{"formula": "CuScSe₂", "sg": "P3m1, no. 156", "xc": "HSE06+D3", "magnetic moment [μB per atom]": 0.00}
{"formula": "Th₂PtGe₂", "sg": "P6₃/mmc, no. 194", "xc": "r²SCAN", "magnetic moment [μB per atom]": 0.00}